DFT results

Compound	Case	Theory	Remark	Rising-edge energy at 0.25 Mb in the O K-edge absorption spectrum [eV]	Intensity-weighted mean energy of the O K-edge absorption (528–548 eV) [eV]	Energy of the 1st of 2 peaks in the oxygen K-edge X-ray absorption spectrum [eV]	Photon energy of O K-edge absorption peak 2 of 2 [eV]
a-InGaZnO (In:Ga:Zn = 4:2:3)	O atom (neighbours Ga at 1.86 Å (which has 4 O), In at 2.10 Å (6 O), In at 2.11 Å (6 O)), defect-free, quenched sample 3, rearranged to a lower-energy structure, broadened by 1 eV, energy axis aligned to the experimental ZnO peak	r2SCAN with half a core hole	such values missed their lab check; a learned potential made the glass	531.49	538.62	533.5	538.8
amorphous indium-gallium oxide (3:1 In:Ga)	mean spectrum of 8 random O atoms, sample 1, generated by quenching, no defect introduced, smeared by 1 eV, energy axis anchored to the peak position measured for ZnO	r2SCAN with half a core hole	such values missed their lab check; a learned potential made the glass	531.84	538.64	533.8	538.5